aqueous [WO2F3(OH)]²⁻/[WOF3(OH)2]²⁻ couple with H⁺ uptake | ωB97M-V/SMD//B3LYP-D4 with no outer waters (remark: this method missed its lab check; the method's mean absolute error on like measurements is 0.49 V) | standard reduction potential vs SHE: -0.47 V